When O3-NaO<sub>2</sub>Rh is calculated with PET-OMAD-S (machine-learned potential) (remark: without LO-TO splitting), the ω<sub>max</sub>(Γ) is 511 cm⁻¹.

We ran DFT (PBEsol) on CoNiTa<sub>2</sub> (Pmmm) (remark: without LO-TO splitting) and found that its ω<sub>max</sub>(Γ) is 229 cm⁻¹.